According to DFT-r2SCAN, Ta2Cr3Si(11-23) surface in P6_3/mmc, #194 (spin polarization neglected) has a surface energy of 3.5 J/m2.
According to r²SCAN+U, harmonic, ZnPt3O6 in Cmmm, #65 (element: Zn) has a lowest optical phonon at Γ (negative if imaginary) by r2SCAN+U of 100 cm⁻¹, a highest phonon at Γ without the LO shift by r2SCAN+U of 741 cm⁻¹, a lowest phonon among the waves that double the cell (negative if imaginary) by r2SCAN+U of 33 cm⁻¹, a most imaginary phonon (negative, or 0 if there is none) by r2SCAN+U of 0 cm⁻¹, a top of the phonon spectrum by r2SCAN+U of 779 cm⁻¹ and a mean phonon frequency by r2SCAN+U of 390 cm⁻¹.
At the r²SCAN+DMFT at 1200 K with a fixed double counting, paramagnetic, with an assumed rate for phonons level, Fe3CoB4 in Pm, #6 (double counting: fixed, bands: r2scan, kelvin: 1200) shows a paramagnet's resistivity at 1200 K by DMFT of 163 μΩ cm and a paramagnet's Seebeck coefficient at 1200 K by DMFT of 35 μV/K.
According to DFT-r2SCAN, La6IrO12 in R-3, #148 has a free path beyond which half of the heat is carried at 300 K by the Boltzmann equation in r2SCAN of 37.8 nm and a share of the heat-carrying phonons' scattering that is by four-phonon collisions at 300 K by the Boltzmann equation in r2SCAN of 4.8 %.
At the r²SCAN, Reuss's bound at 300 K level, Ti4MoC5 in R-3m, #166 shows a Reuss bulk modulus at 300 K by r2SCAN of 270.9 GPa.
At the optB86b-vdW level, SrMg2Pd in Cmcm, #63 shows a volume of 25 Å³/atom.
At the r²SCAN+rVV10 level, RbNaS in P4/nmm, #129 shows a formation energy of -1.3 eV/atom.
Measurements on ZnSnP2 (I-42d) find a band gap of 1.45 eV (chalcopyrite). At the an optimally tuned hybrid with spin-orbit coupling level, chalcopyrite ZnSnP2 in I-42d, #122 shows a calculated band gap of 1.6 eV.
At the PBEsol, with HSE06's band energies level, AgAl3As2Se2 in P-4m2, #115 shows a weighted electron mobility, the mobility times the density-of-states mass to the power 3/2 of 60 cm²/(V s), a weighted hole mobility, the mobility times the density-of-states mass to the power 3/2 of 45 cm²/(V s), a hole mobility in the basal plane, where the crystal is tetragonal, trigonal or hexagonal of 63 cm²/(V s), an electron mobility along c, where the crystal is tetragonal, trigonal or hexagonal of 790 cm²/(V s) and an ambipolar mobility of 111 cm²/(V s).
At the Boltzmann equation in r²SCAN+rVV10, with Zn's mass set to 107.9 level, ZnInAlS4 in I-4 (temperature: 300, mass of: Zn, mass: 107.9) shows a mean lattice thermal conductivity at 300 K by the Boltzmann equation in r2SCAN, with one element's mass changed of 9.78 W/(m K), a lattice thermal conductivity in its best direction at 300 K by the Boltzmann equation in r2SCAN, with one element's mass changed of 10.70 W/(m K), a lattice thermal conductivity in its worst direction at 300 K by the Boltzmann equation in r2SCAN, with one element's mass changed of 9.33 W/(m K), a ratio of the best direction's lattice thermal conductivity to the worst's at 300 K by the Boltzmann equation in r2SCAN, with one element's mass changed of 1.15, a mean lattice thermal conductivity with one isotope of each element at 300 K by the Boltzmann equation in r2SCAN, with one element's mass changed of 10.11 W/(m K) and a mean width of the phonons, as a share of their frequency, at 300 K by the Boltzmann equation in r2SCAN, with one element's mass changed of 1.25 %.
According to HSE06+D3, KLiTe in P4/nmm, #129 has a formation energy of -1.3 eV/atom.
According to DFT-r2SCAN, TiNi4P2 in P4_2/mnm, #136 has a formation energy of -0.7 eV/atom.
According to DFT-r2SCAN, Au3Cd in Pm-3m, #221 has a formation energy of -0.2 eV/atom.
At the r²SCAN+rVV10 level, Ag2MoCl6 in R-3, #148 shows a magnetic moment of 0.2 μB/atom.
According to r²SCAN+rVV10, RbCu4Se3 in P4/mmm, #123 has a magnetic moment of 0.0 μB/atom.
At the full matrix elements in PBEsol, on HSE06's bands level, zincblende MgTe shows a hole mobility from full matrix elements of 35 cm²/(V s).